Computed values

Formula, Case, Method, Remark, Result
"slab model of the orthorhombic Pca21 HfO₂ (100) surface (free-standing, 6 cation layers)", "polar axis c, with 1 HCl taken up on each face per 25 Å² cell", r2SCAN+rVV10, not checked against measurements; the bare film is only metastable, adsorption energy per HCl relative to the bare film (negative if favorable) -1.774 eV
a free-standing (001) film of 6 cation layers cut from antipolar orthorhombic (Pbca) ZrO2, "indexed on a 10.1 × 5.3 × 5.1 Å cell, with 2 HF taken up on each face per 53 Å² cell", r2SCAN on r2SCAN+rVV10 geometries, not checked against measurements; the bare film is only metastable, adsorption energy per HF relative to the bare film (negative if favorable) -2.757 eV
a free-standing (101) film of 6 cation layers cut from polar orthorhombic (Pca21) Hf0.5Zr0.5O2, "polar axis c, Hf and Zr in alternate planes, with 3 H2O taken up on each face and 1 × (H⁺ taken off on the positive face and H⁺ added on the negative face) per 37 Å² cell", one-shot HSE06 on r2SCAN+rVV10 orbitals and geometries, not checked against measurements; the bare film is only metastable, "energy change per cell on H₂O uptake, relative to the bare film (negative if favourable) -7.985 eV"